crystal  symmetry  system  method  remark  result
diamond cubic Si  Fd-3m  Sn on Si's site next to interstitial C, net spin 0 μB at charge 0 and 1 μB at charge -1  HSE06  such values missed their lab check  reorganisation energy λ for q = 0, starting at the q = -1 equilibrium geometry 0.11 eV; HR factor, q = 0, starting at the q = -1 geometry 4.9; effective phonon energy at charge 0, 0/-1 configuration coordinate 22 meV; reorganisation energy λ for q = -1, starting at the q = 0 equilibrium geometry 0.08 eV; HR factor, q = -1, starting at the q = 0 geometry 4.3; effective phonon energy at charge -1, 0/-1 configuration coordinate 20 meV
low quartz (O2Si)  -  nearest-neighbor S_O–Li_i pair, net magnetization 0 μB (q = +1), 1 μB (q = 0)  r2SCAN  a lower electronic state was found; one charge is never the lowest (negative U); the pair isn't bound at some charges; such values missed their lab check  reorganisation energy λ for q = +1, starting at the q = 0 equilibrium geometry 4.50 eV
GaN  -  nearest-neighbor Cd_Ga–Zn_Ga pair, total spin moment of 1 μB in the -1 charge state and 0 μB in the -2 charge state, with a metastable structure in the -2 charge state  HSE06  the pair isn't bound at some charges; such values missed their lab check  reorganisation energy λ for q = -1, starting at the q = -2 equilibrium geometry 0.37 eV; HR factor, q = -1, starting at the q = -2 geometry 8.4; effective phonon energy at charge -1, -1/-2 configuration coordinate 34 meV; reorganisation energy λ for q = -2, starting at the q = -1 equilibrium geometry 0.44 eV; HR factor, q = -2, starting at the q = -1 geometry 9.3; effective phonon energy at charge -2, -1/-2 configuration coordinate 39 meV
baddeleyite-type HfO2  -  nearest-neighbor Al_Hf–Al_Hf pair, net magnetization 1 μB (q = +1), 0 μB (q = 0)  DD-r2SCAN  the same atoms are lower as another defect; from an extrapolated curve; such values missed their lab check  reorganisation energy λ for q = +1, starting at the q = 0 equilibrium geometry 1.41 eV; HR factor, q = +1, starting at the q = 0 geometry 42
sapphire (Al2O3)  -  nearest-neighbor F_O–H_i pair, total spin moment of 1 μB in the +3 charge state and 0 μB in the +2 charge state, with a metastable structure in the +3 charge state  r2SCAN  the pair isn't bound at some charges; one charge would lose its carrier to a band; from an extrapolated curve; such values missed their lab check  reorganisation energy λ for q = +3, starting at the q = +2 equilibrium geometry 1.08 eV; HR factor, q = +3, starting at the q = +2 geometry 18
AlN  -  Co_Al defect, net magnetization 4 μB (q = 0), 3 μB (q = -1)  HSE06  such values missed their lab check  reorganisation energy λ for q = 0, starting at the q = -1 equilibrium geometry 0.66 eV; HR factor, q = 0, starting at the q = -1 geometry 7.7; effective phonon energy at charge 0, 0/-1 configuration coordinate 78 meV; reorganisation energy λ for q = -1, starting at the q = 0 equilibrium geometry 0.66 eV; HR factor, q = -1, starting at the q = 0 geometry 7.9; effective phonon energy at charge -1, 0/-1 configuration coordinate 75 meV
monoclinic Ga2O3  -  nearest-neighbor S_O–H_i pair, O site with Ga coordination number 3 and average bond distance 1.91 Å, supercell moment 0 μB for charge +3, 1 μB for charge +2  HISS  a lower electronic state was found; one charge is never the lowest (negative U); the pair isn't bound at some charges; such values missed their lab check  reorganisation energy λ for q = +3, starting at the q = +2 equilibrium geometry 3.56 eV
4H-CSi  P63mc  nearest-neighbor P_Si–V_C pair, hexagonal (h) Si site and quasicubic (k) C site, spin moment 0 μB (q = +3) and 1 μB (q = +2), metastable at q = +2  HISS  the pair isn't bound at some charges; such values missed their lab check  reorganisation energy λ for q = +3, starting at the q = +2 equilibrium geometry 0.61 eV; HR factor, q = +3, starting at the q = +2 geometry 16; effective phonon energy at charge +3, +3/+2 configuration coordinate 34 meV; reorganisation energy λ for q = +2, starting at the q = +3 equilibrium geometry 0.61 eV; HR factor, q = +2, starting at the q = +3 geometry 16; effective phonon energy at charge +2, +3/+2 configuration coordinate 34 meV
AsGa  -  nearest-neighbor V_Ga–H_i pair, net magnetization 1 μB (q = -1), 0 μB (q = -2)  HISS  such values missed their lab check  reorganisation energy λ for q = -1, starting at the q = -2 equilibrium geometry 0.23 eV; HR factor, q = -1, starting at the q = -2 geometry 17; effective phonon energy at charge -1, -1/-2 configuration coordinate 13 meV; reorganisation energy λ for q = -2, starting at the q = -1 equilibrium geometry 0.38 eV; HR factor, q = -2, starting at the q = -1 geometry 26; effective phonon energy at charge -2, -1/-2 configuration coordinate 14 meV